Computed values

Crystal	Space group	Case	Theory	Result
Cr3Al4(103) slab	I4/mmm, #139	top layer half a layer of Cr, then Cr and Al	r²SCAN	outer atoms move out from slab middle (Cr) 0.22 Å
hcp Y	P63/mmc	(10-10) surface, ending in Y over Y	r²SCAN	surface energy 1.09 J/m2
LaSbS2Br2	P21/c, #14	Va_Sb defect, reduced coordinates (0.23, 0.66, 0.95), position 4e	r2SCAN+rVV10 with HSE06 band edges	zero phonon line (electron capture at charge +1) 1.61 eV; relaxation energy (electron capture at charge +1) 1.00 eV; mean phonon energy (electron capture at charge +1) 15 meV; lower bound on the Huang Rhys factor (electron capture at charge +1) 65.7; classical barrier to nonradiative capture (electron capture at charge +1) 0.09 eV; emission peak if radiative (electron capture at charge +1) 0.61 eV
CdBeS2(010) slab	Pmc21, #26	top layer S, then Be, from the bulk band edges	r²SCAN	ionization potential 6.56 eV
GaF3	R-3c	Sn on Ga's site	r2SCAN with HSE06 band edges	zero phonon line (hole capture at charge 0) 6.45 eV; relaxation energy (hole capture at charge 0) 1.87 eV; mean phonon energy (hole capture at charge 0) 64 meV; lower bound on the Huang Rhys factor (hole capture at charge 0) 29.1; classical barrier to nonradiative capture (hole capture at charge 0) 2.81 eV; emission peak if radiative (hole capture at charge 0) 4.58 eV
YScO2Se	P21/m, #11	self-trapped hole polaron	r²SCAN	trapping energy 0.07 eV; level above valence band 0.63 eV; distortion energy 0.56 eV
LaOS(311) slab	Cmce, #64	top layer O2S, then La4S2, from the bulk band edges	HSE06	electron affinity 2.27 eV
Y5ZrN6(10-1) slab	C2/m, #12	top layer N, then Y5ZrN4	r²SCAN	outer atoms move out from slab middle (N) -0.12 Å